Computed values

Cu(100), with half a layer of Cl in fourfold hollows (c(2×2)), surface Cu atom (bonded to 2 Cl and 8 Cu; 1.7 Å below the surface's top heavy atom; one of 16 alike); RPBE ΔSCF on r2SCAN+rVV10 geometries; core-level Cu 2p3/2 binding energy (from the Fermi level, calibrated to one measured line) 932.45 eV; core-level Cu 2p3/2 binding-energy shift (relative to the substrate's own line) -0.36 eV